Calculated properties

4H-SiC (P63mc), interstitial N next to interstitial O, 4H polytype, charge 0, spin 1/2, about Cs symmetry, nucleus: Si with 1 N at 1.72 Å and 3 C at 1.84 to 1.88 Å, 1.72 Å from the atom with the most spin | r²SCAN on HSE06 geometries (remark: this charge is never the stable one; the isotropic part lacks core polarization) | isotropic ²⁹Si hyperfine coupling a 14.0 MHz | axial ²⁹Si hyperfine coupling b (A∥ = a + 2b) -0.10 MHz
alpha-quartz SiO₂, (As_Si–C_O) defect complex, charge 0, spin 1/2, about C1 symmetry, nucleus: Si with 3 O at 1.60 to 1.63 Å and 1 C at 1.85 Å, 1.85 Å from the atom with the most spin | DD-PBE0 on HSE06 geometries (remark: the isotropic part lacks core polarization) | isotropic ²⁹Si hyperfine coupling a 54.4 MHz | axial ²⁹Si hyperfine coupling b (A∥ = a + 2b) -2.13 MHz
beta-Si₃N₄ (P6₃/m), Si_N, charge 0, spin 1/2, on the N site with 3 Si at a mean 1.73 Å, about C3h symmetry, nucleus: Si with 3 N at 1.72 to 1.73 Å and 1 Si at 2.12 Å, 2.12 Å from the atom with the most spin, mean of 3 alike | HSE06 (remark: this charge is never the stable one; the isotropic part lacks core polarization) | isotropic ²⁹Si hyperfine coupling a 35.4 MHz | axial ²⁹Si hyperfine coupling b (A∥ = a + 2b) 2.08 MHz
diamond cubic Si (Fd-3m), interstitial Si, charge -1, spin 1/2, about C2v symmetry, nucleus: Si with 4 Si at 2.36 Å, 5.37 Å from the atom with the most spin, mean of 4 alike | DD-PBE0 on HSE06 geometries (remark: probably depends on the cell's size; sensitive to the k-mesh; the isotropic part lacks core polarization) | isotropic ²⁹Si hyperfine coupling a -7.37 MHz | axial ²⁹Si hyperfine coupling b (A∥ = a + 2b) -0.18 MHz
zinc-blende SiGe, Siᵢ, an ordered alloy, charge -1, spin 1/2, about C1 symmetry, nucleus: Si with 3 Ge at 2.34 to 2.56 Å and 1 Si at 2.46 Å, part of the defect, 2.55 Å from the atom with the most spin | HSE06 (remark: the state is in doubt; probably depends on the cell's size; the isotropic part lacks core polarization) | isotropic ²⁹Si hyperfine coupling a -15.3 MHz | axial ²⁹Si hyperfine coupling b (A∥ = a + 2b) -19.0 MHz
orthorhombic Si₂N₂O (Cmc2₁), (C_N–V_O) defect complex, charge 0, spin 1/2, about C1 symmetry, nucleus: Si with 1 O at 1.63 Å and 3 N at 1.71 to 1.73 Å, 4.43 Å from the atom with the most spin | DD-PBE0 on HSE06 geometries (remark: the isotropic part lacks core polarization) | isotropic ²⁹Si hyperfine coupling a -6.32 MHz | axial ²⁹Si hyperfine coupling b (A∥ = a + 2b) -0.65 MHz
wurtzite GaN (P6₃mc), (Si_Ga–V_Ga) defect complex, charge -1, spin 1/2, about C1 symmetry, nucleus: Si with 4 N at 1.69 to 1.81 Å, part of the defect, 5.15 Å from the atom with the most spin | DD-PBE0 on HSE06 geometries (remark: the isotropic part lacks core polarization) | isotropic ²⁹Si hyperfine coupling a -0.31 MHz | axial ²⁹Si hyperfine coupling b (A∥ = a + 2b) -0.12 MHz